Calculated properties

GW (G0W0 from HSE06) run on orthorhombic SrPb4Se2S3 (Immm, No. 71) finished: theoretical bandgap energy = 1.5 eV
evGW@r2SCAN run on tetragonal NaLi2F3 (I4/mmm, No. 139) finished: theoretical bandgap energy = 11.4 eV